Simulation summary

DFT-r2SCAN gives Ba2 F8 Ga1 (P1̄) a μ_0M of 0.072 T and a spin polarization at the Fermi level of -100 %.
DFT-r2SCAN gives ZrTi2Fe3 (P4/mmm) a μ_0M of 0.28 T and a spin polarization at the Fermi level of -31 %.
r2SCAN+rVV10 predicts that Cs8 Ir3 O8 (C2/m) has a μ_0M of 0.023 T and a spin polarization at the Fermi level of 100 %.
DFT-r2SCAN predicts that Mn5 Ni1 V6 (Immm) has a μ_0M of 0.072 T and a spin polarization at the Fermi level of -12 %.
DFT-r2SCAN predicts that F4 Hg1 Yb1 (P4/mmm) has a μ_0M of 0.093 T and a spin polarization at the Fermi level of -80 %.
DFT-r2SCAN gives Co2 P1 S3 (P2₁) a μ_0M of 0.14 T and a spin polarization at the Fermi level of 100 %.
DFT-r2SCAN predicts that Hf3V8In (R3m) has a μ_0M of 0.062 T and a spin polarization at the Fermi level of -6 %.
r2SCAN+rVV10 gives Cl6 Li1 Pu1 Tl1 (P3̄1c) a μ_0M of 0.18 T.